Computed values

Calculations on antifluorite dipotassium monoxide with r²SCAN+rVV10 yield a formation energy of -1.22 eV/atom. Experimentally, it has a formation enthalpy of -363.2 kJ/mol (cubic, 298.15 K).